Calculated properties

crystal & case & theory & remark & log10(R_Cu(111)/R_SiOCH) for uptake at 250 °C \\
\hline
bare Cu(111) versus methylated amorphous SiO2 (a model of SiOCH), with 2.8 Si-CH3 and 1.4 OH per nm² & initial uptake of bis(ethylcyclopentadienyl)ruthenium after the inhibitor hexanethiol (100 Pa; a layer with a one-molecule gap in each cell wherever it stays), precursor at 10 Pa & transition-state theory on r²SCAN+rVV10 (no better than guessing on published processes) & this method missed its lab check on sticking probabilities; first steps on ideal surfaces, not a film's selectivity; one patch of a glass that a learned potential made; the slab may have a lower form; this approach missed its lab check on selectivity; uptake on Cu(111) is rough; uptake on SiOCH may be too high & -5.8 \\